| compound | system | functional | remark | result |
|---|---|---|---|---|
| gas-phase oxidative addition of H2 to Co(CH2CHCH2)(CO)2 to form CoH2(CH2CHCH2)(CO)2 | - | PW6B95-D3(BJ)//ωB97X-D3(BJ) | the same calculation in ωB97M-V missed its lab check on activation energies | transition-state enthalpy at 298 K (relative to the separated reactants, singlet path, step 1 of 2) 3.5 kJ/mol |
| gas-phase silylation RuCp2 + SiH4 → Ru(SiH3)Cp + CpH | - | PW6B95-D3(BJ)//ωB97X-D3(BJ) | not checked against measurements | transition-state enthalpy at 298 K (relative to the separated reactants, singlet path, step 2 of 2) 161.1 kJ/mol |
| gas-phase oxidative addition of SiH2Cl2 to Pt(CH3)2 to form Pt(SiH2Cl)(CH3)2Cl | - | PBE0-D3(BJ)//ωB97X-D3(BJ) | the same calculation in ωB97M-V missed its lab check on activation energies | transition-state enthalpy at 298 K (relative to the separated reactants, singlet path, step 2 of 2) -61.9 kJ/mol |
| gas-phase ligand exchange Ni(CH2CHCH2)Cp + AlCl3 → Ni(CH2CHCH2)Cl + AlCpCl2 | - | r²SCAN-D4//ωB97X-D3(BJ) | not checked against measurements | transition-state enthalpy at 298 K (relative to the separated reactants, singlet path, step 1 of 2) -34.8 kJ/mol |
| protolytic elimination of HBr from MoO2Br2 + N2H4 to form MoO2(NH2NH)Br in the gas phase | - | PW6B95-D3(BJ)//ωB97X-D3(BJ) | the same calculation in ωB97M-V missed its lab check on activation energies | transition-state enthalpy at 298 K (relative to the separated reactants, singlet path, step 1 of 2) 9.5 kJ/mol |
| silyl-transfer reaction IrCl3 + SiH4 → Ir(SiH3)Cl2 + HCl in the gas phase | - | r²SCAN-D4//ωB97X-D3(BJ) | not checked against measurements; strong spin-orbit coupling is left out | transition-state enthalpy at 298 K (relative to the separated reactants, triplet path, step 2 of 2) -63.2 kJ/mol |
| exchange reaction NbBr5(g) + Al(CH3)3(g) → Nb(CH3)Br4(g) + Al(CH3)2Br(g) | - | r²SCAN-D4//ωB97X-D3(BJ) | not checked against measurements; one step's saddle wasn't found in DFT | transition-state enthalpy at 298 K (relative to the separated reactants, singlet path, step 2 of 2) -44.1 kJ/mol |
| gas-phase ligand exchange Hf(N(CH3)2)4 + BH3 → HfH(N(CH3)2)3 + BH2N(CH3)2 | - | r²SCAN-D4//ωB97X-D3(BJ) | not checked against measurements | transition-state enthalpy at 298 K (relative to the separated reactants, singlet path, step 2 of 2) -121.6 kJ/mol |
| gas-phase oxidative addition of H2 to Pt(CH3)2(CO) to form PtH2(CH3)2(CO) | - | CCSD(T)//ωB97X-D3(BJ) | the same calculation in ωB97M-V missed its lab check on activation energies; strong spin-orbit coupling is left out; its basis overbinds saddles with such heavy atoms, so the barrier is probably too low | transition-state enthalpy at 298 K (relative to the separated reactants, triplet path, step 2 of 2) 200.9 kJ/mol |
| the gas-phase ligand exchange BBr3 + AlH3 → BHBr2 + AlH2Br | - | r²SCAN-D4//ωB97X-D3(BJ) | not checked against measurements | transition-state enthalpy at 298 K (relative to the separated reactants, singlet path, step 2 of 2) -116.3 kJ/mol |
| gas-phase oxidative addition of SiH2Cl2 to PtCl2(CO) to form Pt(SiH2Cl)Cl3(CO) | - | CCSD(T)//ωB97X-D3(BJ) | the same calculation in ωB97M-V missed its lab check on activation energies; part of the path wasn't followed, so the barrier may be higher; its basis overbinds saddles with such heavy atoms, so the barrier is probably too low | transition-state enthalpy at 298 K (relative to the separated reactants, singlet path) -22.7 kJ/mol |
| the gas-phase ligand exchange VOCl3 + BH3 → VH(O)Cl2 + BH2Cl | - | PW6B95-D3(BJ)//ωB97X-D3(BJ) | not checked against measurements | transition-state enthalpy at 298 K (relative to the separated reactants, singlet path, step 2 of 2) -28.9 kJ/mol |
| exchange reaction WCl6(g) + AlH3(g) → WHCl5(g) + AlH2Cl(g) | - | PW6B95-D3(BJ)//ωB97X-D3(BJ) | not checked against measurements; part of the path wasn't followed, so the barrier may be higher | transition-state enthalpy at 298 K (relative to the separated reactants, singlet path) 5.5 kJ/mol |
| gas-phase ligand exchange Nb((CH3)3CN)(N(CH3)2)3 + AlH3 → NbH((CH3)3CN)(N(CH3)2)2 + AlH2(N(CH3)2) | - | r²SCAN-D4//ωB97X-D3(BJ) | not checked against measurements | transition-state enthalpy at 298 K (relative to the separated reactants, singlet path, step 2 of 2) -119.5 kJ/mol |
| gas-phase ligand exchange Cu(acac)2 + AlH(CH3)2 → CuH(acac) + Al(acac)(CH3)2 | acac: acetylacetonate | PBE0-D3(BJ)//ωB97X-D3(BJ) | not checked against measurements | transition-state enthalpy at 298 K (relative to the separated reactants, doublet path, step 1 of 2) -103.8 kJ/mol |
| protolytic elimination of HCl from RhCl(CO)2 + N2H4 to form Rh(NH2NH)(CO)2 in the gas phase | - | PBE0-D3(BJ)//ωB97X-D3(BJ) | the same calculation in ωB97M-V missed its lab check on activation energies | transition-state enthalpy at 298 K (relative to the separated reactants, singlet path, step 1 of 2) -59.1 kJ/mol |
| exchange reaction BCl3(g) + AlI3(g) → BCl2I(g) + AlClI2(g) | - | PW6B95-D3(BJ)//ωB97X-D3(BJ) | not checked against measurements | transition-state enthalpy at 298 K (relative to the separated reactants, singlet path, step 2 of 2) -8.7 kJ/mol |
| exchange reaction WF6(g) + BCl3(g) → WClF5(g) + BCl2F(g) | - | ωB97M-V//ωB97X-D3(BJ) | not checked against measurements | transition-state enthalpy at 298 K (relative to the separated reactants, singlet path, step 1 of 2) 76.1 kJ/mol |
| gas-phase reaction SiCl(CH3)3 + Si(NH2)(OSiH3)3 → Si(CH3)3(NH2) + SiCl(OSiH3)3 | second reactant: a molecular model of an amino group on oxide; surface modeled: silicon oxynitride | r²SCAN-D4//ωB97X-D3(BJ) | not checked against measurements | transition-state enthalpy at 298 K (relative to the separated reactants, singlet path, step 2 of 2) 37.9 kJ/mol |
| gas-phase oxidative addition of SiH2Cl2 to Co(CO)2(NO) to form CoH(SiHCl2)(CO)2(NO) | - | ωB97M-V//ωB97X-D3(BJ) | this method missed its lab check on activation energies; the saddle lies below the product; spin-contaminated; part of the path wasn't followed, so the barrier may be higher | transition-state enthalpy at 298 K (relative to the separated reactants, singlet path) -50.0 kJ/mol |
| the gas-phase addition MoO2Cl2 + HCHO → Mo(HCOO)(OH)Cl2 | - | CCSD(T)//ωB97X-D3(BJ) | not checked against measurements; its basis overbinds saddles with such heavy atoms, so the barrier is probably too low | transition-state enthalpy at 298 K (relative to the separated reactants, triplet path, step 2 of 2) 276.2 kJ/mol |
| the gas-phase ligand exchange RhCl(CO)2 + SiH2Cl2 → RhH(CO)2 + SiHCl3 | - | r²SCAN-D4//ωB97X-D3(BJ) | not checked against measurements | transition-state enthalpy at 298 K (relative to the separated reactants, singlet path, step 2 of 2) -53.9 kJ/mol |
| the gas-phase protolysis NbBr5 + N2H4 → Nb(NH2NH)Br4 + HBr | - | ωB97M-V//ωB97X-D3(BJ) | this method missed its lab check on activation energies | transition-state enthalpy at 298 K (relative to the separated reactants, singlet path, step 1 of 2) -40.9 kJ/mol |
| gas-phase abstraction from PtF6 by CH3 to form PtF5 and CH3F | - | PW6B95-D3(BJ)//ωB97X-D3(BJ) | the same calculation in ωB97M-V missed its lab check on activation energies; spin-contaminated; part of the path wasn't followed, so the barrier may be higher; strong spin-orbit coupling is left out | transition-state enthalpy at 298 K (relative to the separated reactants, doublet path) -42.1 kJ/mol |
| gas-phase ligand exchange Rh(CH2CHCHCH2)Cp + Al(CH3)3 → Rh(CH2CHCHCH2)(CH3) + Al(CH3)2Cp | - | PW6B95-D3(BJ)//ωB97X-D3(BJ) | not checked against measurements | transition-state enthalpy at 298 K (relative to the separated reactants, singlet path, step 1 of 2) 51.3 kJ/mol |
| the gas-phase oxidative addition RhH(CO)3 + H2 → RhH3(CO)3 | - | r²SCAN-D4//ωB97X-D3(BJ) | the same calculation in ωB97M-V missed its lab check on activation energies; a lower saddle may exist | transition-state enthalpy at 298 K (relative to the separated reactants, singlet path, step 2 of 2) -5.4 kJ/mol |
| gas-phase reaction Si(OCH3)3(CH2CH2CH3) + Si(NH2)4 → Si(NH2)(OCH3)2(CH2CH2CH3) + Si(NH2)3(OCH3) | second reactant: a molecular model of an amino group; surface modeled: silicon nitride | r²SCAN-D4//ωB97X-D3(BJ) | not checked against measurements; a lower saddle may exist | transition-state enthalpy at 298 K (relative to the separated reactants, singlet path, step 2 of 2) 69.1 kJ/mol |
| exchange reaction TiI4(g) + BCl3(g) → TiClI3(g) + BCl2I(g) | - | ωB97M-V//ωB97X-D3(BJ) | not checked against measurements | transition-state enthalpy at 298 K (relative to the separated reactants, singlet path, step 2 of 2) 53.3 kJ/mol |
| the gas-phase reaction Hf(N(CH3)2)3Cp + cyclo[OSiH2OSiH2] → Hf(OSiH2OSiH2N(CH3)2)(N(CH3)2)2Cp | second reactant: a molecular model of a siloxane ring of two Si; surface modeled: silica | r²SCAN-D4//ωB97X-D3(BJ) | not checked against measurements | transition-state enthalpy at 298 K (relative to the separated reactants, singlet path, step 2 of 2) -109.1 kJ/mol |
| the gas-phase reaction Hf(CH3O)3Cp + Si(NH2)4 → Hf(CH3O)3(NH2) + Si(NH2)3(cyclo[CHCHCHCHCH]) | second reactant: a molecular model of an amino group; surface modeled: silicon nitride | r²SCAN-D4//ωB97X-D3(BJ) | not checked against measurements; another of the model's groups binds in the highest saddle, which may lie too low | transition-state enthalpy at 298 K (relative to the separated reactants, singlet path, step 2 of 2) 87.7 kJ/mol |
| gas-phase ligand exchange Ir(acac)(cod) + Si2H6 → IrH(cod) + CH3C(O)CHC(CH3)OSiH2SiH3 | acac: acetylacetonate, cod: 1,5-cyclooctadiene | r²SCAN-D4//ωB97X-D3(BJ) | not checked against measurements | transition-state enthalpy at 298 K (relative to the separated reactants, singlet path, step 2 of 2) 71.3 kJ/mol |
| exchange reaction RuCl4(g) + BH3(g) → RuHCl3(g) + BH2Cl(g) | - | PW6B95-D3(BJ)//ωB97X-D3(BJ) | not checked against measurements; a ground state's spin is unsure | transition-state enthalpy at 298 K (relative to the separated reactants, singlet path, step 2 of 2) -97.7 kJ/mol |